When bismuth iron chromium oxide (Bi₂FeCrO₆) (No. 7) is calculated with r2SCAN+U, the D_calc is 8.52 g cm⁻³ and the E_hull (compound itself excluded from the hull) is 21 meV atom⁻¹.
When weberite-type La₃TaO₇ is calculated with DFT (r2SCAN), the net magnetization is 0.00 Bohr magnetons per atom.
We ran r2SCAN+rVV10, at 0 K, by one route on RbCu₂I₃ (No. 63) and found that its spontaneous polarization Ps is 0 μC/cm2.
When a Na₃BeF₅(111) slab (No. 140) is calculated with DFT (r2SCAN) (remark: perhaps lowered by a distortion), the E_surf is 0.51 J/m2.
We ran DFT (r2SCAN) on ZrTi₄InGaC₃ (No. 160) and found that its D_calc is 5.88 g cm⁻³, its E_hull (compound itself excluded from the hull) is 38 meV atom⁻¹, its cohesive energy Ec is 6.10 eV/atom and its density of states at the Fermi level is 0.27 per eV per atom.
We ran DFT (PBEsol) on YOsSi₃ (No. 107) and found that its calculated bandgap is 0.00 eV.
When SrCaB₁₂O₈N₈ (No. 7) is calculated with hybrid DFT (HSE06), the net magnetization is 0.00 Bohr magnetons per atom.
When BaGaON (Pbca) (temperature: 300) is calculated with Boltzmann equation in PET-MAD, on a structure that the potential relaxed and DFT didn't, the average lattice thermal conductivity at 300 K from the Boltzmann transport equation with a machine-learned potential is 1.17 W/(m K), the BTE-calculated κ_latt in the direction of easiest heat flow at 300 K (ML interatomic potential) is 1.42 W/(m K), the smallest principal value of the MLIP-based BTE lattice thermal conductivity tensor at 300 K is 0.97 W/(m K), the ratio of largest to smallest principal lattice thermal conductivity at 300 K from the phonon Boltzmann equation with a machine-learnt potential is 1.46, the average isotopically pure lattice thermal conductivity at 300 K (BTE, machine-learning potential) is 1.17 W/(m K) and the MLIP-predicted mean relative line width of the phonon modes at 300 K from the Peierls-Boltzmann equation is 4.12 %.
When BeZnSnGeAs₄ (No. 82) is calculated with DFT (r2SCAN), the cell volume per atom is 22.4 Å^3/atom.
We ran hybrid DFT (HSE06) on ScNbO4 (I-4m2) and found that its net magnetization is 0.00 Bohr magnetons per atom.
When Na₅As₃ (No. 123) is calculated with DFT (r2SCAN), the D_calc is 3.30 g cm⁻³, the E_hull (compound itself excluded from the hull) is 191 meV atom⁻¹, the cohesive energy Ec is 2.10 eV/atom and the density of states at the Fermi level is 0.42 per eV per atom.
We ran DFT (r2SCAN) on kesterite CZGeS and found that its net magnetization is 0.00 Bohr magnetons per atom.
When 2H-tungsten(IV) telluride (No. 194) (temperature: 900, bands: hse06, carriers: electrons, doping: 19) is calculated with AMSET without the carriers' screening of phonons (r2SCAN's bands fitted to HSE06's, without spin-orbit coupling), the S (AMSET, ne = 10¹⁹ cm⁻³, T = 900 K) is -525 μV K⁻¹, the peak n-type thermoelectric power factor S²σ at 900 K from AMSET is 136.8 μW/(cm K²), the n-type PF_max at 900 K (AMSET, best axis) is 159.3 μW/(cm K²), the best-to-worst-axis S²σ ratio at 900 K from AMSET, at the electron concentration that maximizes the best-axis S²σ is 1.7 and the peak n-type ZT at 900 K with an assumed lattice thermal conductivity is 4.52.
When orthorhombic YFeO3 (Pnma) is calculated with a symmetry test for polarity (on r2SCAN+U's structure), the intrinsic coercive field is 0 MV/cm.
We ran r2SCAN+rVV10 on Zn₃InPSe₃ (No. 160) and found that its shear modulus G is 30 GPa and its E is 78 GPa.
When TaMo2S6 (Cmcm) is calculated with DFT (r2SCAN), the D_calc is 5.38 g cm⁻³, the E_hull (compound itself excluded from the hull) is 6 meV atom⁻¹, the cohesive energy Ec is 5.15 eV/atom and the density of states at the Fermi level is 0.12 per eV per atom.